Within r²SCAN+rVV10, Sr3WN4 in P-421c is found to have a net magnetic moment μ of 0.00 Bohr magnetons per atom.

Ac3AgS2 in P4/nmm was studied in r²SCAN+rVV10, where its net magnetic moment μ equals 0.00 Bohr magnetons per atom.

Within r2SCAN, KAlSe2 in I4/mcm is found to have a net magnetic moment μ of 0.00 Bohr magnetons per atom.

BaMoF6 in P-1 was studied in r2SCAN (remark: the magnetic order is undecided), where its net magnetic moment μ equals 0.25 Bohr magnetons per atom.

Within r2SCAN, Ti5MnC6 in C2/m is found to have a net magnetic moment μ of 0.00 Bohr magnetons per atom.

KBaBiHfO6 in F-43m was studied in r2SCAN, where its net magnetic moment μ equals 0.00 Bohr magnetons per atom.

GaAl3Sb4 in P-43m was studied in r²SCAN+rVV10, where its net magnetic moment μ equals 0.00 Bohr magnetons per atom.

Ca4Ru6O19 in I23 was studied in r2SCAN, where its net magnetic moment μ equals 0.00 Bohr magnetons per atom.

Be6TeS5 in P3m1 was studied in r2SCAN, where its net magnetic moment μ equals 0.00 Bohr magnetons per atom.

Within r²SCAN+D4, Bi6Se in R-3m is found to have a net magnetic moment μ of 0.00 Bohr magnetons per atom.

Within r2SCAN, PbO2 in P-3m1 is found to have a net magnetic moment μ of 0.00 Bohr magnetons per atom.

CuTa12Mo11O48 in Fmmm was studied in r²SCAN+U (remark: the magnetic order is undecided), where its net magnetic moment μ equals 0.04 Bohr magnetons per atom.

LiBeSb in P63mc was studied in r2SCAN, where its net magnetic moment μ equals 0.00 Bohr magnetons per atom.

stannite Ag2ZnSiS4 was studied in r²SCAN+rVV10, where its net magnetic moment μ equals 0.00 Bohr magnetons per atom.

Within r²SCAN+rVV10, CaHgC4 in P6/mmm is found to have a net magnetic moment μ of 0.00 Bohr magnetons per atom.

CrTaO4 in I41md was studied in r²SCAN+rVV10, where its net magnetic moment μ equals 0.00 Bohr magnetons per atom.

Au3InO6 in C2/m was studied in r2SCAN, where its net magnetic moment μ equals 0.00 Bohr magnetons per atom.

Within r2SCAN, Ti13C12 in R-3 is found to have a net magnetic moment μ of 0.00 Bohr magnetons per atom.

TiP2O6F2 in P-3m1 was studied in r²SCAN+D4, where its net magnetic moment μ equals 0.00 Bohr magnetons per atom.

Within r²SCAN+rVV10, SrAgAuSnS4 in I-4 is found to have a net magnetic moment μ of 0.00 Bohr magnetons per atom.

PtSc16Si15O56 in R-3m was studied in r2SCAN, where its net magnetic moment μ equals 0.00 Bohr magnetons per atom.

TlMoS2 in P63/mmc was studied in r²SCAN+rVV10, where its net magnetic moment μ equals 0.00 Bohr magnetons per atom.

Th3Co3Sb4 in I-43d was studied in r2SCAN, where its net magnetic moment μ equals 0.30 Bohr magnetons per atom.

Within r2SCAN, Sr2MnTiO6 in P4/mbm is found to have a net magnetic moment μ of 0.00 Bohr magnetons per atom.

Within r²SCAN+D4, Ta2Sb3S4 in P-1 is found to have a net magnetic moment μ of 0.00 Bohr magnetons per atom.

A-type Nd2O3 was studied in HSE06 (remark: 4f moments left out), where its net magnetic moment μ equals 0.00 Bohr magnetons per atom.

Within HSE06, KGdCuWO6 in P21/m is found to have a net magnetic moment μ of 0.00 Bohr magnetons per atom.

Ni7RhAs7Se8S in P1 was studied in OFR2, where its net magnetic moment μ equals 0.00 Bohr magnetons per atom.

KLaCuWO6 in P21/m was studied in HSE06, where its net magnetic moment μ equals 0.00 Bohr magnetons per atom.

BaSr2Cu2Cd2P4 in P-3 was studied in HSE06, where its net magnetic moment μ equals 0.00 Bohr magnetons per atom.

CsK2In2AlSe6 in I4cm was studied in r²SCAN+rVV10, where its net magnetic moment μ equals 0.00 Bohr magnetons per atom.

KGaH3 in P21/c was studied in r2SCAN, where its net magnetic moment μ equals 0.00 Bohr magnetons per atom.